First-principles data

NiPd3 [P4/mmm]
functional: r2SCAN
bulk modulus: 187 GPa